{"formula": "Ta3Be2", "sg": "P4/mbm, No. 127", "case": "geometry optimized at the r²SCAN level", "xc": "r2SCAN with spin–orbit coupling + Boltzmann transport with a constant mean free path", "remark": "the same calculation in r2SCAN missed its lab check", "apparent carrier concentration from the magnitude of the mean Hall coefficient at 295 K [×10²² cm⁻³]": 4.32, "carrier Hall mobility normalised to a mean free path of 1 nm at 295 K [cm²/Vs]": 1.49}